Simulation summary

DD-PBE0 gives H interstitial in amorphous In-Sn-O (In:Sn = 5:1) (E_F at CBM, ½H2 as reference state, 155-atom structure no. 3) (remark: a learned potential made the glass; the activation energy is too high, to judge by measurements on In-Ga-Zn oxides) an E_f + E_m (lowest formation energy, long-range migration barrier), q = +1 of -0.04 eV.

HSE06 gives H at an interstitial site in amorphous In-Ga-Zn oxide (In:Ga:Zn = 5:1:3 at. ratio) (sample mean, E_F at the conduction-band edge, referenced to ½H2) (remark: a learned potential made the glass; the activation energy is too high, to judge by measurements) an E_f + E_m (lowest formation energy, long-range migration barrier), q = +1 of -0.07 eV.

r²SCAN predicts that hydrogen interstitial (H_i) in low-density amorphous InGaZnO4, density 5.53 g/cc (E_F at CBM, ½H2 as reference state, 168-atom structure no. 8) (remark: a learned potential made the glass; the activation energy is too high, to judge by measurements) has an E_f + E_m (lowest formation energy, long-range migration barrier), q = +1 of 0.17 eV.